DFT results

Task: estimate the r2SCAN with semicore states result for an O atom (bonded to 2 In, 1 Ga and 1 Zn at 1.84 to 2.65 Å) in amorphous InGaZnO4 with a low mass density of 5.53 g cm⁻³ (non-defective cell, melt-quench realization 6) (remark: such values missed their lab check; a learned potential made the glass).
Answer: nuclear quadrupole coupling constant C_Q of ¹⁷O 2.09 MHz